When the reaction Ni(CH2CHCH2)(Cp)* → Ni(Cp)* + CH2CHCH2* on Ni/Si-terminated NiSi(111) precovered with 2.6 N(CH3)2 per nm² (1.16 nm² cell) is calculated with RPBE//rev-vdW-DF2 (remark: the barrier may be too high, as the path starts above the reactants' lowest state; the layer rearranges into a higher form than its reference, and a lower one may exist; any barrier to entering the layer is left out), the transition-state energy referenced to the vapor-phase reactant is 1.83 eV.
We ran RPBE//rev-vdW-DF2 on the reaction Cu(P(CH3)3)(acac)* → Cu(P(CH3)3)* + acac* on Al-terminated θ-CuAl2(001) precovered with 15.9 Al per nm² (1.83 nm² cell, acac: acetylacetonate) (remark: the saddle has no imaginary mode on a rigid slab; the top lies below the separated reactants or products) and found that its transition-state energy referenced to the vapor-phase reactant is -1.26 eV.